## L12 zirconium trialuminide, at p = 3 GPa
vdW-DF3-opt1 results
remark: without LO-TO splitting
highest Γ-point phonon frequency: 339 cm⁻¹

## Zn5MgS6 (zinc magnesium sulfide) in C2/m
r2SCAN results
remark: without LO-TO splitting
highest Γ-point phonon frequency: 310 cm⁻¹